Simulation summary

At the DFT-PBEsol level, neutral antisite aluminum on the arsenic sublattice (next to 1 Al and 3 B) in GaAl<sub>2</sub>BAs<sub>4</sub> [R3m] (32 atoms per supercell) (remark: doubtful: the moment doesn't fit the electron count, so bands are partly filled on this k-mesh) shows a calculated gap between the highest occupied and lowest unoccupied levels of 0.000 eV.
According to rVV10, the (11-20) surface of TiNbMo [P3m1] (11.2 Å film) (remark: doubtful: it includes the strain energy of another functional's geometry) has a surface energy of 2.40 J m-2.
According to r²SCAN+SOC, the ErTiGe(0 0 1) surface [P4/nmm] (7.6 Å slab) has a work function of 2.77 eV.
According to DFT-HSE06, Nb<sub>2</sub>V<sub>3</sub>Fe [P6<sub>3</sub>/mmc] (remark: doubtful: it includes the strain energy of another functional's geometry) has a ΔH<sub>f</sub> of 0.07 eV atom⁻¹.
According to DFT-PBEsol, the AlSiO<sub>3</sub>(10-10) surface [P-31m] (4.1 Å slab) has a calculated energy gap of 3.00 eV.
According to DFT-r2SCAN, the Cs<sub>2</sub>NiPo<sub>2</sub>(1 0 0) surface [Immm] (7.9 Å slab) has a surface energy of 0.36 J m-2.
According to PET-MAD-S 1.6 (machine-learned potential), Cd<sub>6</sub>Zn<sub>3</sub>HgSe<sub>2</sub>Te<sub>8</sub> [Pm] has a modulus of rigidity (Hill average) of 15.81 GPa, a Young's modulus (Voigt–Reuss–Hill average) of 42.13 GPa, a frequency of the highest optical mode at Γ in the computed cell of 191.2 cm^-1, an excess enthalpy over a mechanical mixture of R3m Cd<sub>3</sub>Hg<sub>2</sub>SeTe<sub>4</sub> and R3m Cd<sub>3</sub>Zn<sub>2</sub>SeTe<sub>4</sub> of 0.210 meV atom⁻¹, a Voigt-Reuss-Hill Poisson ratio ν<sub>VRH</sub> of 0.333 and a polycrystalline longitudinal sound velocity of 3.280 km s⁻¹.
At the DFT-PBEsol level, tantalum-site zirconium in TaW<sub>7</sub> [Pm-3] (1 of 8 replaced) shows a substitution energy of 1.06 eV.